First-principles data

When Hg4ZnTe5 (R-3m) is calculated with OFR2, the calculated VBM–CBM gap is 0.00 eV. We ran DD-RSH-CAM on PtSeO4 (Cmcm) (at 5 GPa) (remark: doubtful: the step to a band edge, which was taken from another method's bands, may not hold here) and found that its calculated VBM–CBM gap is 2.16 eV. When BaMgAu2As2 (P-3m1) is calculated with HSE06, the calculated VBM–CBM gap is 0.00 eV. When ZnIn3AsSe4 (P1, No. 1) (P1 ordering, 44% unlike pairs) is calculated with DD-RSH-CAM, the calculated VBM–CBM gap is 1.79 eV. We ran r²SCAN on ZrNiGe (Pnma, No. 62) ([010] axis strained uniaxially by +1%) and found that its calculated VBM–CBM gap is 0.00 eV. When Zr2ZnAl (P4/mmm) is calculated with HSE06, the calculated VBM–CBM gap is 0.00 eV. When Sb (Im-3m) is calculated with PBEsol+SOC, the calculated VBM–CBM gap is 0.00 eV. Experiment gives Sb (amorphous) a band gap of 0.1 eV. When barium digermanide (P-3m1, No. 164) (same cell size and shape as BaSi2) is calculated with PBEsol, the calculated VBM–CBM gap is 0.00 eV. Measurements on unstrained BaGe2 (orthorhombic, Pnma) find a band gap of 1.0 eV. We ran HSE06 on C4H7BrINTe2 (Cc) (+1% uniaxial strain along [001]) and found that its calculated VBM–CBM gap is 2.76 eV. When HfTi7O16 (P1) (+2% uniaxial strain along [001]) is calculated with HSE06, the calculated VBM–CBM gap is 3.96 eV. We ran HSE06 on CsPo (Pbam, No. 55) (+2% biaxial strain parallel to (001)) and found that its calculated VBM–CBM gap is 1.26 eV. We ran LDA on C10H6S2 (P-1) and found that its calculated VBM–CBM gap is 2.44 eV. We ran r²SCAN+D3(BJ) on C6H14Se5 (C2, No. 5) (3 GPa) and found that its calculated VBM–CBM gap is 3.01 eV. When tungsten digermanide (I4/mmm, No. 139) (+3.6% (001) biaxial strain, out-of-plane dimension fixed) is calculated with LAK, the calculated VBM–CBM gap is 0.00 eV. We ran PBEsol on V5IrSi2 (P-4m2) and found that its calculated VBM–CBM gap is 0.00 eV. We ran HSE06 on Sn2Pb2SeTe3 (P3m1, No. 156) and found that its calculated VBM–CBM gap is 0.49 eV.